Calculated properties

compound  space group  method  energy span from the hole-doping limit to the electron-doping limit [eV]
In₂Ge₂O₇  Fd3̄m  derived from HSE06, and from the study of doping limits (r²SCAN, against HSE06's band edges)  2.43
chalcopyrite CuGaSe₂  I4̄2d  derived from HSE06, and from the study of doping limits (r²SCAN+rVV10, against HSE06's band edges)  1.20
CdGaSbTe  R3m  derived from HSE06, and from the study of doping limits (r²SCAN+rVV10, against HSE06's band edges)  1.10
Ge2As2Se5  P-3m1  derived from HSE06, and from the study of doping limits (r²SCAN+rVV10, against HSE06's band edges)  -0.60
CdAl₄Sb₄S  R3m  derived from HSE06, and from the study of doping limits (r²SCAN+rVV10, against HSE06's band edges)  0.74
TiSn9O20  C2/m  derived from HSE06, and from the study of doping limits (r²SCAN, against HSE06's band edges)  3.97
double perovskite LiSr₂ReO₆  I4/m  derived from HSE06, and from the study of doping limits (r²SCAN, against HSE06's band edges)  2.91
CuHg₂BS₄  I4̄  derived from HSE06, and from the study of doping limits (r²SCAN, against HSE06's band edges)  0.68
Cu₆TaNbTe₈  P4̄m2  derived from HSE06, and from the study of doping limits (r²SCAN, against HSE06's band edges)  1.78
Mg2CdTe3  Cc  derived from HSE06, and from the study of doping limits (r²SCAN+rVV10, against HSE06's band edges)  2.30
CuMgInTe₃  Cm  derived from HSE06, and from the study of doping limits (r²SCAN, against HSE06's band edges)  0.72
CuP₂  P2₁/c  derived from HSE06, and from the study of doping limits (r²SCAN, against HSE06's band edges)  2.18
Zn3TeS2  Cc  derived from HSE06, and from the study of doping limits (r²SCAN+rVV10, against HSE06's band edges)  2.73
Ag2CdGeTeS3  Cm  derived from HSE06, and from the study of doping limits (r²SCAN+rVV10, against HSE06's band edges)  0.64
HgCdTe₂  P4̄m2  derived from HSE06, and from the study of doping limits (r²SCAN+rVV10, against HSE06's band edges)  1.23
YInSe₃  R3m  derived from HSE06, and from the study of doping limits (r²SCAN+rVV10, against HSE06's band edges)  1.53
cubic InP  F4̄3m  derived from HSE06, and from the study of doping limits (r²SCAN+rVV10, against HSE06's band edges)  2.71
Lu₂MgTe₄  Fd3̄m  derived from HSE06, and from the study of doping limits (r²SCAN, against HSE06's band edges)  2.35
Sr6SnO8  Fm-3m  derived from HSE06, and from the study of doping limits (r²SCAN, against HSE06's band edges)  2.48
Li₂BaSiS₄  I4̄2m  derived from HSE06, and from the study of doping limits (r²SCAN, against HSE06's band edges)  2.66
HgZn₃Te₄  P4̄3m  derived from HSE06, and from the study of doping limits (r²SCAN+rVV10, against HSE06's band edges)  1.63
Sr₃In₂P₄  Pnnm  derived from HSE06, and from the study of doping limits (r²SCAN, against HSE06's band edges)  2.01
Sr₂CuGaO₃S  P4/nmm  derived from HSE06, and from the study of doping limits (r²SCAN, against HSE06's band edges)  1.12
ScInTe₃  R3m  derived from HSE06, and from the study of doping limits (r²SCAN+rVV10, against HSE06's band edges)  1.25
In₃AsP₂  Cc  derived from HSE06, and from the study of doping limits (r²SCAN+rVV10, against HSE06's band edges)  2.55
Li₄Sc₂O₅  Cmmm  derived from HSE06, and from the study of doping limits (r²SCAN, against HSE06's band edges)  3.60
ilmenite MgSnO₃  -  derived from HSE06, and from the study of doping limits (r²SCAN, against HSE06's band edges)  2.38
Hg₂Cd₂ZnTe₅  I4̄m2  derived from HSE06, and from the study of doping limits (r²SCAN+rVV10, against HSE06's band edges)  1.33
Ba₂As₂S₅  Pca2₁  derived from HSE06, and from the study of doping limits (r²SCAN+rVV10, against HSE06's band edges)  2.01
Na₃SbTe₃  P2₁3  derived from HSE06, and from the study of doping limits (r²SCAN+rVV10, against HSE06's band edges)  1.07
Ruddlesden–Popper Sr3Ti2O7  I4/mmm  derived from HSE06, and from the study of doping limits (r²SCAN, against HSE06's band edges)  3.52
CsGaP  C2/m  derived from HSE06, and from the study of doping limits (r²SCAN, against HSE06's band edges)  1.31